1. Lu2In3Sn3 (space group Pmm2): PET-OMAD-S (machine-learned potential) (remark: without LO-TO splitting) ω_max(Γ) 137 cm-1
2. rocksalt scandium phosphide: DFT (PBEsol) (remark: without LO-TO splitting) ω_max(Γ) 322 cm-1
3. GeTiO4 (space group Cmmm, orthorhombic): MACE-MPA-0 (machine-learned potential) (remark: without LO-TO splitting) ω_max(Γ) 773 cm-1
4. TaScS2 (tantalum scandium sulfide) (space group P-6m2, hexagonal): DFT (PBEsol) (remark: without LO-TO splitting) ω_max(Γ) 427 cm-1
5. Ni-Cu-Li compound NiCu2Li (space group P4/mmm, tetragonal): PET-OMat-S (machine-learned potential) (remark: without LO-TO splitting) ω_max(Γ) 435 cm-1
6. PtRu5 (space group Pmmm): PET-OMat-S (machine-learned potential) (remark: without LO-TO splitting) ω_max(Γ) 219 cm-1
7. LiAg3Cl4 (lithium silver chloride) (space group P-43m, cubic): PET-OMat-S (machine-learned potential) (remark: without LO-TO splitting) ω_max(Γ) 302 cm-1
8. HgCd4Te5 (space group I-4): PET-OMat-S (machine-learned potential) (remark: without LO-TO splitting) ω_max(Γ) 140 cm-1
9. CsCl-type MgAu: r2SCAN+rVV10 (remark: without LO-TO splitting) ω_max(Γ) 207 cm-1
10. thallium gallium telluride (TlGaTe2) (space group I4/mcm, tetragonal), -4.5% uniaxial strain parallel to [001]: DFT-LDA (remark: without LO-TO splitting) ω_max(Γ) 234 cm-1
11. HgCd3S2Se2 (space group P3m1, trigonal), +3% (0001) biaxial strain: SevenNet-l3i5+D3(BJ) (machine-learned potential) (remark: without LO-TO splitting) ω_max(Γ) 260 cm-1
12. rock-salt SnP (space group Fm-3m), +3% uniaxial strain along [001]: DFT (PBEsol) (remark: without LO-TO splitting) ω_max(Γ) 159 cm-1
13. HgZnTe2 (space group P3m1): DFT-LDA (remark: without LO-TO splitting) ω_max(Γ) 181 cm-1
14. Ti3Mo3C5 (titanium molybdenum carbide) (space group Cm, monoclinic): PET-OMAD-S (machine-learned potential) (remark: without LO-TO splitting) ω_max(Γ) 738 cm-1
15. epsilon-iron: DFT (PBEsol) (remark: without LO-TO splitting) ω_max(Γ) 341 cm-1
16. rocksalt hafnium monocarbide (space group Fm-3m, cubic): MACE-MPA-0 (machine-learned potential) (remark: without LO-TO splitting) ω_max(Γ) 387 cm-1
17. InSc3O6 (space group R3): MACE-MPA-0 (machine-learned potential) (remark: without LO-TO splitting) ω_max(Γ) 607 cm-1
18. Rb5CuSe3 (rubidium copper selenide) (space group P-62m, hexagonal): PET-MAD-S 1.6 (machine-learned potential) (remark: without LO-TO splitting) ω_max(Γ) 182 cm-1
19. RbLiTa2O6 (rubidium lithium tantalum oxide) (space group Fm-3m, cubic): MACE-MPA-0+D3(BJ) (machine-learned potential) (remark: without LO-TO splitting) ω_max(Γ) 923 cm-1
20. niobium ditelluride (NbTe2), freestanding sheet: DFT (PBEsol) (remark: without LO-TO splitting) ω_max(Γ) 256 cm-1
21. In7P4As2Sb (space group Cm): GFN1-xTB (tight binding) (remark: without LO-TO splitting) ω_max(Γ) 342 cm-1
22. In4GaAlN6 (space group P3m1): DFT (PBEsol) (remark: without LO-TO splitting) ω_max(Γ) 745 cm-1
23. Al3Nb3N8 (aluminum niobium nitride) (space group P-6, hexagonal): SevenNet-l3i5 (machine-learned potential) (remark: without LO-TO splitting) ω_max(Γ) 896 cm-1
24. HfZr2SnO8 (space group Pmm2): MACE-MPA-0 (machine-learned potential) (remark: without LO-TO splitting) ω_max(Γ) 647 cm-1